Q: What does revTPSS give for ordered Si0.5Ge0.5O2 (Cmmm) (remark: doubtful: it includes the strain energy of another functional's geometry)?
A: The formation energy from the elements is -2.18 eV per atom.

Q: What does SevenNet-0+D3(BJ) (machine-learned potential) give for KNa4CuSb2 (R-3m)?
A: The formation energy from the elements is -0.36 eV per atom.

Q: What does DFT-LDA give for Ti3Mo3C2N4 (P3m1)?
A: The formation energy from the elements is -1.06 eV per atom.

Q: What does TPSS give for ordered Sc0.5Al0.5N (R-3m)?
A: The formation energy from the elements is -1.60 eV per atom.